Computed values

[PBEsol on HSE06 geometries] AlN, defect pair of a Si-for-Al substitution and a Ge-for-Al substitution, charge -1, spin 1/2, about Cs symmetry, nucleus: Ge with 2 N at 2.03 Å, part of the defect and with the most spin (remark: this charge is never the stable one; the isotropic part lacks core polarization): isotropic ⁷³Ge hyperfine coupling a = 19.2 MHz, axial ⁷³Ge hyperfine coupling b (A∥ = a + 2b) = -25.3 MHz
[DD-r2SCAN] GaAs, defect pair of a Zn-for-Ga substitution and a Te-for-As substitution, in its lowest form at each charge: relaxation volume (charge 0) = 11.2 Å³, slope of the formation energy with tensile biaxial strain in the (001) plane (charge 0) = -60 meV/%, slope of the formation energy with tensile strain under uniaxial stress along [110] (charge 0, minimum over orientations) = -32 meV/%, slope of the formation energy with tensile strain under uniaxial stress along [110] (charge 0, maximum over orientations) = -27 meV/%
[DD-r2SCAN] wurtzite GaN (P63mc), Ca on Ga's site next to Mn on Ga's site, net spin 2 μB at charge +1 and 3 μB at charge 0 (remark: such values missed their lab check): emission width at 0 K (electron capture at charge +1) = 0.51 eV
[r²SCAN] amorphous In-Ga-Zn oxide (In:Ga:Zn = 5:1:6), In atom (neighbours O at 2.06, 2.15, 2.18 and 2.32 Å; H at 1.81 Å; nearest metal Zn at 3.10 Å; 1.81 Å from the defect) at an O vacancy with one H 2.5 Å away (charge -1; as H on metal; the missing O was bonded to 3 In; the metals nearest to the vacant site are In at 1.9 Å, In at 2.2 Å, In at 2.4 Å, In at 2.5 Å and Ga at 3.6 Å) (remark: not checked against measurements; a learned potential made the glass; it may ionize in a larger cell; metals trap two of the electrons, and in HSE06 such forms are almost never as stable as charge +1; includes a lasting rearrangement of the glass; without the cell's charged background, about 0.2 eV higher per unit of positive charge; with the core hole its sign may differ): initial-state In 1s binding-energy shift (relative to its element's mean in the defect-free film) = 0.51 eV, initial-state In 1s binding-energy shift (relative to the same atom without the defect) = 0.56 eV
[RPBE//rev-vdW-DF2] layer of O atoms on the Al/Cu-terminated (001) facet of η2-CuAl (lattice axes ordered b < c < a), 1.23 nm² cell (remark: not checked against measurements; the surface itself rearranges; at best metastable in rev-vdW-DF2; may be far too high, as forms that rebuild the surface were set aside): mean formation energy per adsorbate (10.6 per nm², against O2(g)) = -3.38 eV
[r2SCAN ΔSCF on HSE06 geometries] Si₃N₄ on (001)-oriented Si, N atom (bonded to 2 Si at 1.62 to 1.68 Å with an angle of 132°; 4.0 Å from the defect's centre; 0.4 Å into the amorphous Si3N4 from the interface) at a Si vacancy (charge 0; 2.5 Å into the Si from the interface) in a stack (remark: atoms' shifts narrowly missed their lab check; one small model of the interface; atoms move off their sites): core-level N 1s binding-energy shift (relative to the mean line inside the amorphous Si3N4 without the defect) = -1.61 eV
[r2SCAN+rVV10] clean TiN(100), Si atom (bonded to 4 O, and to N of the surface) of intact adsorbed Si(OEt)4, coverage 0.86 per nm²: shortest bond length Si-O = 1.68 Å, longest bond length Si-O = 1.78 Å, bond length Si-N (to the surface) = 1.82 Å, height above the adsorbate-free surface's top heavy atom = 2.1 Å
[r2SCAN-D4/SMD//B3LYP-D4] W–O bond cleavage in WO₂(OH)-OWO₂OH (a cluster model of WO₃) by OH⁻ in aqueous solution, 1 further explicit water, etchant at 1 mol/L, hydrolysis (remark: this method missed its lab check; the change with temperature is unreliable; the metal has fewer neighbors than in many solids, so may react far more easily than its film; the metal may hold too few waters; with so few waters the barrier may be far off; ωB97M-V's barriers on metals are below measured ones; forms with a further bridge, which can be much lower, were left out): log10 of the Eyring rate per bond in s⁻¹ (80 °C, 1 mol/L of etchant) = 9.1
[r²SCAN] Mo₃Si (Pm3̄n), Bᵢ diffusion, at the highest saddle for diffusion in three dimensions, B next to 1 Si and 4 Mo: Bader charge of B = -1.05 e, Bader volume of B = 9.3 Å³
[r2SCAN+rVV10] Ta(110) with 0.8×10¹⁴ cm⁻² F adsorbed on the terrace, etch step *TaF3 + *F → TaF4(g) (the Ta is an adatom, and takes F from the terrace), 1.23 nm² cell (remark: not checked against measurements; its electronic state is in doubt): reaction energy (to the adsorbed products, before desorption) = -0.25 eV
[optB86b-vdW on r2SCAN geometries] IrSi (Pnma), K diffusion via vacancies, on Si's site, paired with a vacancy of Si, axes b < a < c, rich limits set by the pure elements or spontaneous vacancies, ignoring other compounds (remark: the same calculation in r2SCAN missed its lab check; the whole cell distorts, so it may depend on the cell's size; may not be converged with the cell's size; an upper bound; diffusion in real samples may be far faster): activation energy of diffusion with equilibrium vacancies (Ir-rich) = 2.46 eV, activation energy of diffusion with equilibrium vacancies (Si-rich) = 3.75 eV
[r2SCAN with semicore states] indium gallium oxide (amorphous, 1 In per 1 Ga), O atom (bonded to 1 In and 2 Ga at 1.87 to 2.18 Å), defect-free, quenched sample 7 (remark: such values missed their lab check; a learned potential made the glass; the sign means little, as η is near 1): quadrupole coupling C_Q of ¹⁷O = -4.49 MHz
[DD-PBE0 on HSE06 geometries] Si, defect pair of a Mn interstitial defect and a substitutional Au atom, charge -1, spin 5/2, about C3v symmetry, nucleus: Si with 4 Si at 2.32 to 2.44 Å and 1 Mn at 2.50 Å, 2.5 Å from the atom with the most spin, mean of 3 alike (remark: sensitive to the k-mesh): net spin on the atom (in its Voronoi cell) = 0.083 electrons
[TASK] interstitial O near the interface of Al2O3 on cation-terminated In0.5Ga0.5As(001), 0.7 Å into the In0.5Ga0.5As from interface 2, the lower cation-terminated (001) face of In0.5Ga0.5As against Al2O3, bonded to 1 Al + 1 Ga + 1 In at charge 0, bonded to 1 Al + 1 Ga at charge -2 (remark: one site in one model; the defect moves or rebonds away from this site; not converged with the cell's size; the same calculation in HSE06 missed its lab check): effective correlation energy U (charge -1) = -1.20 eV
[r²SCAN] indium gallium oxide (amorphous, 1 In per 2 Ga), O atom (bonded to 3 In; 3.53 Å from the defect) at an O vacancy holding one H (charge -1; as H on metal; the missing O was bonded to 3 Ga; nearest metals Ga at 1.6 Å, In at 2.2 Å, Ga at 2.3 Å, Ga at 2.9 Å and Ga at 3.4 Å) (remark: not checked against measurements; a learned potential made the glass; metals trap two of the electrons, and in HSE06 such forms are almost never as stable as charge +1; without the cell's charged background, about 0.2 eV higher per unit of positive charge; with the core hole its sign may differ): initial-state O 1s binding-energy shift (relative to its element's mean in the defect-free film) = -0.67 eV, initial-state O 1s binding-energy shift (relative to the same atom without the defect) = -0.57 eV
[r2SCAN+rVV10] one Xe atom on an unsupported monolayer of h-BN perforated by a six-atom, one-ring pore with 6 singly H-capped rim atoms, at the transition state for passing through: widening of the opening (mean in-plane move of the nearest H atoms away from the guest) = 0.16 Å
[harmonic transition-state theory on RPBE//rev-vdW-DF2] the reaction Si3H8* → SiH3SiH2* + SiH3* on Si-terminated PtSi(011) (axes b < a < c) precovered with 15.8 Si per nm², 1.58 nm² cell (remark: the search may have missed a lower arrangement of the layer; the reactant is unbound in this method, so this means little): log10 of the forward rate constant in s⁻¹ (200 °C) = 0.2, log10 of the forward rate constant in s⁻¹ (300 °C) = 2.3, log10 of the forward rate constant in s⁻¹ (400 °C) = 3.8
[r²SCAN] m-HfO₂, defect pair of a Cu interstitial defect and an Y-for-Hf substitution, charge +2: Bader charge of Hf (one atom 4.5 Å from the defect's centre) = 2.66 e, Bader charge of O (one atom 4.7 Å from the defect's centre) = -1.34 e, Bader charge of O (one atom 5.2 Å from the defect's centre) = -1.34 e
[optB88-vdW//rev-vdW-DF2] HI adsorbate on Si-terminated NbSi₂(101̄2) bearing 7.8 F atoms nm⁻², 1.53 nm² cell (remark: the same calculation in rev-vdW-DF2 missed its lab check on clean surfaces; the surface itself rearranges; the layer rearranges into a lower form than its reference): adsorption energy (negative if bound) = -0.57 eV, change in adsorption energy from the clean surface (positive if weaker) = -0.19 eV
[r²SCAN] N-doped ZnTe (F-43m, 5.6×10²⁰ cm⁻³, 3.12% of Te sites substituted), periodic array of neutral dopants, at the undoped r2SCAN+rVV10 lattice, site symmetry -43m (remark: not checked against measurements): mean nearest-neighbor distance of N = 1.985 Å, displacement of N from the lattice site = 0.00 Å, mean nearest-neighbor distance of the replaced atom in the undoped host = 2.633 Å
[rev-vdW-DF2//r2SCAN+rVV10] SiH2(NHtBu)2 adsorbed on bare wurtzite ZnO(10-10), coverage 0.54 per nm², reacted: split into SiC8H21N2 (on O and Zn) and H (on Zn), 1 Si-H bond opened (remark: not checked against measurements; other products may be lower): reactive adsorption energy from the gas (negative if exothermic) = -2.78 eV
[optB88-vdW//rev-vdW-DF2] reaction (CH₃)₃CNH₂* + O* → CH₃C(CH₂)(CH₃)NH₂* + OH* on Ru(0001) precovered with 9.8 O per nm², 1.02 nm² cell (remark: the same calculation in rev-vdW-DF2 missed its lab check on clean surfaces' barriers): activation barrier from the separately adsorbed reactants = 1.81 eV, energy of the transition state less that on the clean surface, both relative to the gas = 0.91 eV
[LAK on r2SCAN geometries] amorphous indium gallium zinc oxide with an atomic ratio of In:Ga:Zn = 1:4:1, H atom (of a hydroxyl; nearest O at 0.984 and 1.99 Å; its O has Ga at 1.90 Å (which has 4 O), Ga at 2.05 Å (5 O)) at interstitial H (charge +1; as a hydroxyl; nearest metals Ga at 2.4 Å, Ga at 2.4 Å, Ga at 2.8 Å, Zn at 3.0 Å and Ga at 3.1 Å) (remark: such values missed their lab check, which had only other elements; a learned potential made the glass): quadrupole coupling C_Q of ²H = 0.236 MHz, field-gradient asymmetry η = 0.07
[RPBE] Ni, Mo-vacancy complex, in the lowest form on its migration path (remark: a rival form or path lies close; this method missed its lab check): lowest principal value of the elastic dipole (positive if it expands the crystal) = 0.5 eV, middle principal value of the elastic dipole (positive if it expands the crystal) = 0.5 eV, highest principal value of the elastic dipole (positive if it expands the crystal) = 0.6 eV
[ωB97X-V] pre-reactive complex of the abstraction CoH(PF₃)₄ + H → Co(PF₃)₄ + H₂ in the gas phase, doublet: Co-H distance (additional bond between the two reactants) = 1.50 Å, Co-H Mayer bond order (additional bond between the two reactants) = 0.71, total Hirshfeld charge on the first reactant's atoms = 0.05 e, net spin population on the first reactant's atoms = 1.01
[r2SCAN+rVV10] Na+Y co-substituted rocksalt ZnO (cation-site fractions: 8.33% Na, 8.33% Y), stress-free, one quasi-random Zn40Na4Y4O48 cell: effective coordination number of Zn = 5.8, mean bond length of Zn = 2.134 Å, effective coordination number of Y = 5.9, mean bond length of Y = 2.230 Å, effective coordination number of Na = 5.8, mean bond length of Na = 2.281 Å
[PBEsol] SnS-structured monolayer PbSe, in a form with no polar shift, on its own relaxed lattice (remark: not checked against measurements; it has no polar well): energy relative to the polar form = 0.00 meV per 4-atom cell
[r2SCAN+rVV10//rev-vdW-DF2] Rh(CH₂CHCH₂)(CO)₂* dissociation to Rh(CH₂CHCH)(CO)₂* and H* on the Al/Rh-terminated RhAl(110) surface at a preadsorbed Al coverage of 15.8 nm⁻², 1.01 nm² cell (remark: the same calculation in rev-vdW-DF2 missed its lab check on clean surfaces' barriers; the surface itself rearranges; it binds differently on the clean surface): energy of the transition state less that on the clean surface, both relative to the gas = 2.00 eV
[ωB97M-V//ωB97X-D3(BJ)] the gas-phase protolysis WH2Cl3 + H2 → WH3Cl2 + HCl (remark: this method missed its lab check on activation energies; a structure keeps a stray imaginary mode; strong spin-orbit coupling is left out): activation enthalpy at 298 K (from separated reactants, doublet path) = 95.3 kJ/mol
[PBEsol] amorphous SiO2 with 4.1 OH per nm², band of the umbrella of CH3 bonded to N (2 modes per cell) at the reacting site before the step O-H* + (O)2Hf(C5H5)(NMe2)* → (O)3Hf(C5H5)* + HNMe2 (earlier: HfCp(NMe2)3 binds at O-H and loses NMe2 as HNMe2, then the grafted group loses NMe2 as HNMe2 to another O-H), 1.5 nm² cell (remark: not checked against measurements; one small patch, and a learned potential made the glass): infrared intensity (per cell, field normal to the surface) = 0.0 km/mol
[r2SCAN with half a core hole] indium gallium oxide (amorphous, 2 In per 1 Ga), O atom (neighbours Ga at 1.88 Å (which has 4 O), In at 2.13 Å (5 O), In at 2.23 Å (5 O), In at 2.53 Å (6 O); 1.82 Å from the defect) at an O vacancy (charge +2; the missing O was bonded to 1 In and 2 Ga; nearest metals Ga at 2.1 Å, Ga at 2.2 Å, In at 2.3 Å, Ga at 3.2 Å and In at 3.5 Å), 1 eV broadening, energy scale calibrated to ZnO's measured peak (remark: such values missed their lab check; a learned potential made the glass): onset of the O K-edge absorption (where the cross-section reaches 0.25 Mb) = 531.96 eV, centroid of the O K-edge absorption (over 528 to 548 eV) = 538.42 eV, peak energy of the O K-edge absorption (1st of 2 peaks) = 534.2 eV, peak energy of the O K-edge absorption (2nd of 2 peaks) = 537.6 eV
[rev-vdW-DF2] a 6-layer stack of MoS2 in AbA CaC AbA BcB CaC AbA stacking, sites lettered from the bottom, anions in capitals (remark: not checked against measurements): spacing between the facing atomic planes of layers 1 and 2 (from the bottom) = 3.017 Å, spacing between the facing atomic planes of layers 2 and 3 (from the bottom) = 3.016 Å, spacing between the facing atomic planes of layers 3 and 4 (from the bottom) = 3.015 Å, spacing between the facing atomic planes of layers 4 and 5 (from the bottom) = 3.015 Å, spacing between the facing atomic planes of layers 5 and 6 (from the bottom) = 3.017 Å